First-principles data

Task: estimate the r2SCAN+rVV10 result for tetragonal La8GeP5 (space group I-4).
Answer: nearest neighbours (La–P) 2.95 Å and nearest neighbours (La–Ge) 3.05 Å

Task: estimate the r2SCAN meta-GGA result for triclinic Ni2RhSe2 (space group P-1).
Answer: absorption of a small sphere in water (400 to 700 nm) 20 μm²/μm³ and absorption of a small sphere in water (700 to 1350 nm) 4.2 μm²/μm³

Q: What does r2SCAN meta-GGA give for hexagonal YMg2Cu3 (space group P63/mmc) (remark: metallic, and in good metals electrons carry most of the heat)?
A: The bulk over shear modulus is 2.10, the longitudinal sound speed is 4.78 km/s, the transverse sound speed is 2.58 km/s, the mean sound speed is 2.88 km/s, the Debye temperature is 330 K and the minimum lattice thermal conductivity is 0.82 W/(m K).

Task: estimate the r2SCAN meta-GGA result for hexagonal CaEuPd4Tl2 (space group P-6m2).
Answer: permittivity at 633 nm (ε1) -5.9 and permittivity at 633 nm (ε2) 9.7

Task: estimate the r2SCAN meta-GGA result for La2Sc3Sn4 (space group P21/c).
Answer: states at the Fermi level 0.60 per eV per atom

Q: What does r2SCAN+U give for triclinic Fe7(P6TeO24)(PO4)6 (space group P1)?
A: The energy of formation is -1.9 eV/atom.

Task: estimate the r2SCAN+rVV10 result for monoclinic CrZrTe4 (space group P2/m).
Answer: sizes of spin moments (with spin-orbit coupling, Cr) 3.05 μB and net spin moment (with spin-orbit coupling) 2.75 μB per formula unit

Q: What does r2SCAN shifted to the HSE06 gap give for Ag3Mg(AsO4)2 (space group P1)?
A: The refractive index at 589 nm (at 36° from c) is 1.26, the refractive index at 589 nm (at 31° from b) is 1.62 and the refractive index at 589 nm (at 20° from a) is 1.97.